Calculations on ruthenium aluminide in Pm-3m (off-stoichiometric, +0.2 at.% Al) with RPBE + transition-state theory with r²SCAN vibrations (remark: the same calculation in r2SCAN missed its lab check on diffusion in compounds; uses lower magnetic states in which it wasn't relaxed; a lower path may exist) yield an activation energy for net-transport (not tracer) diffusion of Al at 300 °C of 2.93 eV, a log10 D_Al (cm²/s) at 100 °C, net transport, not tracer of -44.7, a log10 D_Al (cm²/s) at 300 °C, net transport, not tracer of -30.9 and a log10 D_Al (cm²/s) at 400 °C, net transport, not tracer of -27.1. Calculations on Al5W in P6322 (stoichiometric crystal) with r²SCAN + transition-state theory with r²SCAN vibrations (remark: this method missed its lab check on diffusion in compounds; a lower path may exist) yield an activation energy for net-transport (non-tracer) diffusion of Al in the basal plane at 300 °C of 2.08 eV, a log10[D_Al (cm² s⁻¹)] for net mass transport, not tracer diffusion, at 100 °C, ⊥ c of -29.4, a log10[D_Al (cm² s⁻¹)] for net mass transport, not tracer diffusion, at 300 °C, ⊥ c of -19.6, a log10[D_Al (cm² s⁻¹)] for net mass transport, not tracer diffusion, at 400 °C, ⊥ c of -16.9, a D0 of Al for net transport (not tracer), ⟂ c of 0.05 cm²/s and a basal-plane activation volume ΔV* of the net-transport diffusion coefficient of Al (not the tracer coefficient) of 0.82 atomic volumes.